Calculated properties

With HSE06, we obtain for a Zr dopant on a Nb site (6-fold site) in Ba2Nb2O7 (Cmc21) (site fraction 1/8) a ΔE_sub of 1.16 eV.
Calculations on a Br dopant on an I site (next to 6 Ca) in SrCaNI (P-6m2) (site fraction 1/8) with MS2 (remark: doubtful: it includes the strain energy of another functional's geometry) yield a ΔE_sub of -0.74 eV.
Calculations on an O dopant on a N site (next to 2 Hf and 4 Ti) in Hf3TiN4 (P4/mmm) (site fraction 1/16) with vdW-DF2 yield a ΔE_sub of -1.97 eV.
With r²SCAN+rVV10, we obtain for a Pt dopant on a Cu site in MgYCu4 (F-43m) (site fraction 1/16) a ΔE_sub of -1.48 eV.
Calculations on a Bi dopant on a Hg site in AgCuHgSiSe4 (I-4) (site fraction 1/4) with BEEF-vdW (remark: doubtful: it includes the strain energy of another functional's geometry) yield a ΔE_sub of 0.20 eV.
With r²SCAN+SOC, we obtain for P substituting for S (site 2 of 2) in Pt3S2Se2Te2 (P3m1) (1 in 8) (remark: doubtful: it includes the strain energy of another functional's geometry) a ΔE_sub of 0.10 eV.
Calculations on an As dopant on a Se site (site 1 of 3) in Rb2Sb2SSe3 (P1) (site fraction 1/12) with PBEsol yield a ΔE_sub of 1.84 eV.
With PET-OMAD-S (machine-learned potential), we obtain for a P dopant on a Ge site in Ca2GaGeAs (P21/m) (site fraction 1/6) a ΔE_sub of -0.64 eV.